GGA-PBE run on Al4SnGeSi2O14 [Cm, monoclinic] (remark: doubtful: the cell and its end members may not have kept one structure) finished: Al2GeSiO7–Al2SnSiO7 mixing energy (Cm endmembers as reference) = 8.217 meV/atom